First-principles data

aluminum monoselenide, nanosheet, uniaxial Δa/a0 = -0.75%, with a the shortest lattice vector / DFT-LDA / electron affinity 3.56 eV
tungsten ditelluride, nanosheet, in-plane uniaxial ε = +1.6%, ⊥ shortest lattice translation / HSE06@PBE / electron affinity 3.22 eV